Computed values

According to HSE12s, cubic Ge5SiN8 in No. 216 ((111) plane strained biaxially by -1.5%) has a calculated band gap of 3.5 eV.